At the r2SCAN+rVV10 level, Tl2PbF4 (P4/nmm) shows a heat of formation of -2.17 eV per atom.